{"formula": "wurtzite gallium nitride", "case": "scandium-for-gallium substitution next to a nitrogen self-interstitial (Sc(Ga)–N(i)), charge +1, spin 1, about Cs symmetry, nucleus: N with 1 N at 1.26 Å, 1 Ga at 1.93 Å and 1 Sc at 2.12 Å, part of the defect and with the most spin", "xc": "HSE06 hybrid DFT", "local p-channel spin population (PAW-sphere projection) [electrons]": 0.568}
{"formula": "monoclinic hafnium oxide", "case": "lanthanum-for-hafnium substitution next to a sulfur-for-oxygen substitution (La(Hf)–S(O)), charge 0, spin 1/2, on the O site with 3 Hf at a mean 2.08 Å, about C1 symmetry, nucleus: O with 3 Hf at 2.06 to 2.24 Å and 1 S at 2.32 Å, 2.32 Å from the atom with the most spin", "xc": "HSE06 hybrid DFT", "remark": "this charge is never the stable one", "local p-channel spin population (PAW-sphere projection) [electrons]": 0.257}
{"formula": "α-alumina", "case": "calcium-for-aluminum substitution next to a silicon-for-aluminum substitution (Ca(Al)–Si(Al)), charge +2, spin 1, about C1 symmetry, nucleus: O with 4 Al at 1.88 to 2.15 Å and 1 O at 2.13 Å, 7.14 Å from the atom with the most spin", "xc": "HSE06 hybrid DFT", "local p-channel spin population (PAW-sphere projection) [electrons]": 0.419}
{"formula": "w-aluminum nitride", "case": "lithium-for-aluminum substitution (Li(Al)), charge -1, spin 1/2, about C3v symmetry, nucleus: Li with 4 N at 1.95 to 2.37 Å, part of the defect, 2.37 Å from the atom with the most spin", "xc": "HSE06 hybrid DFT", "local p-channel spin population (PAW-sphere projection) [electrons]": 0.001}
{"formula": "monoclinic zirconia", "case": "nitrogen-for-oxygen substitution next to a strontium-for-zirconium substitution (N(O)–Sr(Zr)), charge +2, spin 1/2, on the O site with 3 Zr at a mean 2.09 Å, about C1 symmetry, nucleus: O with 1 N at 1.34 Å and 3 Zr at 2.29 to 2.61 Å, 1.34 Å from the atom with the most spin", "xc": "HSE06 hybrid DFT", "local p-channel spin population (PAW-sphere projection) [electrons]": 0.137}